Calculated properties

1. monoclinic Pb$_{5}$Bi$_{17}$O$_{23}$(PO$_{4}$)$_{5}$ in Cm: r2SCAN meta-GGA hole mass 8° off the c-axis 5.0 m_0, hole effective mass at 8° from the normal to the bc plane 6.3 m_0, hole effective mass along b 31 m_0